Simulation summary

The Mn_Cu defect in Rh-Ni-Cu-Zn compound RhNiCuZn [F-43m, no. 216] (substituted fraction x = 1/8) was studied in optPBE-vdW, where its density of states within about 0.4 eV of the Fermi energy equals 1.128 states/eV per atom, its spin polarization near EF equals -3.44 %, its net μ_spin per cell equals 5.494 μ_B and its maximum local spin moment equals 3.176 μ_B.

Within DFT-r2SCAN, VPt6Pd [P4/mmm] is found to have a density of states within about 0.4 eV of the Fermi energy of 1.011 states/eV per atom.